Calculated properties

rhombohedral perovskite CsGeCl3, (0001) in-plane biaxial strain of -1.5% by GGA-PBE -> computed direct band gap 1.995 eV
Ca4AsI5 in I4/mmm, tetragonal by revPBE+D3(BJ) -> computed direct band gap 1.988 eV
Hf2SrBaO6 in P4/mmm, tetragonal, (001) in-plane biaxial strain of -1% by HSE06@PBE -> computed direct band gap 5.652 eV
GeSe, two-dimensional crystal by PW91 -> computed direct band gap 1.291 eV